Simulation summary

Task: estimate the r²SCAN+rVV10 result for LiIn2S4 [Fd-3m].
Answer: net transport spin polarization along the majority-spin direction -97 %, v_F (rms) 2.00 10⁵ m/s, lowest Drude plasma frequency in any crystal direction 1.57 eV, bulk resistivity times mean free path, ρ_0λ 43.1 10⁻¹⁶ Ω m², ρ_0λ along the optimal transport axis 43.1 10⁻¹⁶ Ω m² and (ρλ)_max (worst axis) 43.1 10⁻¹⁶ Ω m²

Q: What does r²SCAN give for V₂Os₇C [R3m, No. 160]?
A: The magnetic moment is 0.0 Bohr magnetons per atom.

Q: What does r²SCAN give for ErLuO2(O2) [Cm]?
A: The ΔE_f is -3.3 eV/atom.

Q: What does r²SCAN give for Cs₄NiPdSbP₃ [Amm2, No. 38]?
A: The bulk modulus K is 19 GPa.